{"compound": "tetragonal MnAuSb", "space_group": "I-4m2", "method": "r2SCAN meta-GGA", "volumetric mass density [g/cm^3]": 9.27, "energy relative to competing phases [meV per atom]": 195, "cohesion energy [eV atom⁻¹]": 3.10, "DOS at E_F [per eV per atom]": 0.10}
{"compound": "hexagonal AgScSe2", "space_group": "P63mc", "method": "r2SCAN+rVV10", "volumetric mass density [g/cm^3]": 5.51, "energy relative to competing phases [meV per atom]": 23, "cohesion energy [eV atom⁻¹]": 4.46, "experiment": "AgScSe2 (orthorhombic, AgErSe2 type, P212121): density = 5.33 g/cm³ (X-ray density)"}
{"compound": "Bi2NiHfO6", "space_group": "R3", "method": "r2SCAN meta-GGA", "volumetric mass density [g/cm^3]": 9.36, "energy relative to competing phases [meV per atom]": 70, "cohesion energy [eV atom⁻¹]": 5.21}
{"compound": "orthorhombic BaMn2O3", "space_group": "Immm", "method": "r2SCAN meta-GGA", "volumetric mass density [g/cm^3]": 5.85, "energy relative to competing phases [meV per atom]": 9, "cohesion energy [eV atom⁻¹]": 5.08}